formula & case & theory & remark & energy released per atom when isolated adatoms aggregate into the cluster (positive if exothermic) [eV] & E_detach (one atom to an isolated adatom) [eV] & ΔE per atom relative to bulk metal [eV] & Eb/n relative to isolated gas-phase atoms (positive = bound) [eV] & ΔE of fission into supported clusters of size 3 and 2 [eV] \\
\hline
a 5-atom Re cluster on monolayer h-BN & lowest form found, unreacted with the surface & rev-vdW-DF2 & the same calculation in r2SCAN+rVV10 missed its lab check & 3.94 & 5.51 & 3.95 & 4.13 & 6.34 \\